Calculated properties

Crystal; Symmetry; System; Functional; Result
NiSi2; I4/mcm; on the lattice of NiAl2; HSE06; density of states within about 0.2 eV of the Fermi level 0.285 states/eV per atom
SrCd2Ag3; #191; -; MACE-MPA-0 (machine-learned potential); lowest optical phonon at the zone centre (negative if imaginary) 24.77 cm⁻¹